Calculated properties

HSE12s gives a neutral missing scandium atom (5-fold site) in Sc$_8$As$_3$PTe$_3$ [R$\bar{3}$m, #166] (30-atom supercell) (remark: doubtful: the average over energy may be far from the value at the Fermi level itself, and can even change the other way) a density of states N(E) averaged over approximately E$_F$ ± 0.4 eV of 0.441 states/eV per atom.
LDA predicts that NbNiAl$_2$ [I$\bar{4}$m2, #119] has a density of states N(E) averaged over approximately E$_F$ ± 0.4 eV of 0.818 states/eV per atom.
r2SCAN+SOC gives neutral antisite indium on the calcium sublattice in Ca$_2$Pt$_3$InGa$_4$ [P$\bar{4}$m2, #115] (30-atom supercell) a density of states N(E) averaged over approximately E$_F$ ± 0.4 eV of 0.418 states/eV per atom.
TM predicts that an aluminum atom occupying a molybdenum lattice site in A15 Mo$_3$Sn (1/24 substitution) has a density of states N(E) averaged over approximately E$_F$ ± 0.4 eV of 0.577 states/eV per atom.
r2SCAN predicts that a germanium atom occupying a gallium lattice site in Rh$_3$NiGa$_2$ [P4/mmm, #123] (1/8 substitution) has a density of states N(E) averaged over approximately E$_F$ ± 0.4 eV of 0.542 states/eV per atom, a spin polarisation in the vicinity of the Fermi level of -50.14 %, a total spin magnetic moment of the cell of 6.634 Bohr magnetons and a largest single-site spin moment (m$_{max}$) of 0.992 Bohr magnetons.
SOGGA gives Mn substituting for Al in Ta2AlC MAX phase [P63/mmc] (25% Mn) a density of states N(E) averaged over approximately E$_F$ ± 0.4 eV of 0.376 states/eV per atom.
GAM predicts that Zn substituting for Al (6-fold site) in Y3Ag2Al7 [C2/m] (1 in 21) has a density of states N(E) averaged over approximately E$_F$ ± 0.4 eV of 0.396 states/eV per atom.
r2SCAN+rVV10 gives W4Cr9 [R-3m] a density of states N(E) averaged over approximately E$_F$ ± 0.4 eV of 1.024 states/eV per atom.
HSE06 predicts that a neutral missing titanium atom (14-fold site) in ScTi$_4$Rh$_5$ [P4/mmm, #123] (40-atom supercell) has a density of states N(E) averaged over approximately E$_F$ ± 0.4 eV of 0.644 states/eV per atom.
v2-sregTM predicts that Mg$_{14}$InBi [P$\bar{6}$m2, #187] has a density of states N(E) averaged over approximately E$_F$ ± 0.4 eV of 0.423 states/eV per atom.
PBEsol gives a tungsten atom occupying a nickel lattice site in CuAu-type NiPt (1/16 substitution) a density of states N(E) averaged over approximately E$_F$ ± 0.4 eV of 1.428 states/eV per atom, a spin polarisation in the vicinity of the Fermi level of -30.96 %, a total spin magnetic moment of the cell of 12.48 Bohr magnetons and a largest single-site spin moment (m$_{max}$) of 0.670 Bohr magnetons.
HSEsol gives a gold atom occupying a nickel lattice site in NbNi$_2$Al [P4/mmm, #123] (12.5% Au doping) a density of states N(E) averaged over approximately E$_F$ ± 0.4 eV of 0.492 states/eV per atom.
r2SCAN+SOC predicts that NbTi$_5$C$_6$ [P2/m, #10] has a density of states N(E) averaged over approximately E$_F$ ± 0.4 eV of 0.199 states/eV per atom.
LDA gives Ir$_5$GaAl$_4$ [P4/mmm, #123] a density of states N(E) averaged over approximately E$_F$ ± 0.4 eV of 0.394 states/eV per atom.
PBEsol gives a copper atom occupying an iridium lattice site in CaIr$_2$Al$_9$ [P6/mmm, #191] (16.7% Cu doping) a density of states N(E) averaged over approximately E$_F$ ± 0.4 eV of 0.271 states/eV per atom.
AM05 gives Co$_5$PdHfGe$_4$ [Amm2, #38] a density of states N(E) averaged over approximately E$_F$ ± 0.4 eV of 0.744 states/eV per atom.
HSE06 predicts that neutral antisite iridium on the molybdenum sublattice (next to 4 Ir and 10 Mo) in Mo$_{12}$Ir$_2$PtAl [Pmm2, #25] (32-atom supercell) has a density of states N(E) averaged over approximately E$_F$ ± 0.4 eV of 0.604 states/eV per atom.
vdW-DF3-opt1 predicts that a neutral missing silicon atom in SrAuSi [P3m1, #156] (54-atom supercell) has a density of states N(E) averaged over approximately E$_F$ ± 0.4 eV of 0.542 states/eV per atom.
r2SCAN+SOC gives a ruthenium atom occupying a hafnium lattice site (4-fold site) in Hf$_3$Si$_2$ [P4/mbm, #127] (1/24 substitution) a density of states N(E) averaged over approximately E$_F$ ± 0.4 eV of 0.587 states/eV per atom.
HSE06 gives a neutral missing hafnium atom in CuInHfO$_4$ [Pmc2$_1$, #26] (28-atom supercell) a density of states N(E) averaged over approximately E$_F$ ± 0.4 eV of 0.040 states/eV per atom.
HSE06 gives neutral antisite aluminum on the calcium sublattice in Ca$_2$MgGa$_3$Al$_4$ [P$\bar{4}$m2, #115] (30-atom supercell) a density of states N(E) averaged over approximately E$_F$ ± 0.4 eV of 0.246 states/eV per atom.
PBEsol gives Mg4CuIn [C2/c] a density of states N(E) averaged over approximately E$_F$ ± 0.4 eV of 0.380 states/eV per atom.
HSE06 gives a neutral Ga vacancy in Sc3NiGa3Si2 [P31m] (27-atom cell) a density of states N(E) averaged over approximately E$_F$ ± 0.4 eV of 0.309 states/eV per atom.
PBEsol gives neutral antisite aluminum on the scandium sublattice in ScTiAl$_6$ [P4/mmm, #123] (32-atom supercell) a density of states N(E) averaged over approximately E$_F$ ± 0.4 eV of 0.439 states/eV per atom.
HSE06 predicts that a neutral Sc-on-As antisite in Sc2SnAs [R-3m] (28-atom cell) has a density of states N(E) averaged over approximately E$_F$ ± 0.4 eV of 0.562 states/eV per atom.
r2SCAN gives Y$_3$Zn$_2$Ga$_4$ [C2/m, #12] a density of states N(E) averaged over approximately E$_F$ ± 0.4 eV of 0.442 states/eV per atom.
PBEsol gives a neutral missing nitrogen atom (site 2 of 6) in Ga$_7$AlN$_6$P$_2$ [Cm, #8] (32-atom supercell) a density of states N(E) averaged over approximately E$_F$ ± 0.4 eV of 0.099 states/eV per atom.
PBEsol predicts that La$_2$Cu$_5$PdAl [Cm, #8] has a density of states N(E) averaged over approximately E$_F$ ± 0.4 eV of 0.570 states/eV per atom.
HSE06 gives U$_2$PN$_2$ [P$\bar{3}$m1, #164] (remark: doubtful: the cells may be in different spin or electronic states, so their differences needn't come from the stated change) a density of states N(E) averaged over approximately E$_F$ ± 0.4 eV of 0.279 states/eV per atom.
BEEF-vdW predicts that a manganese atom occupying a molybdenum lattice site (next to 8 Ta) in Ta$_5$Mo$_4$ [P$\bar{3}$m1, #164] (1/16 substitution) has a density of states N(E) averaged over approximately E$_F$ ± 0.4 eV of 0.792 states/eV per atom.
MS-B86bl gives a neutral missing silicon atom (site 5 of 5) in Ru$_8$GeSi$_7$ [P4/mmm, #123] (32-atom supercell) a density of states N(E) averaged over approximately E$_F$ ± 0.4 eV of 0.264 states/eV per atom.
r2SCAN+rVV10 gives Fe substituting for Cu in L12 AuCu3 [Pm-3m] (1 in 24) a density of states N(E) averaged over approximately E$_F$ ± 0.4 eV of 0.318 states/eV per atom, a spin polarisation in the vicinity of the Fermi level of -10.97 %, a total spin magnetic moment of the cell of 3.038 Bohr magnetons and a largest single-site spin moment (m$_{max}$) of 3.140 Bohr magnetons.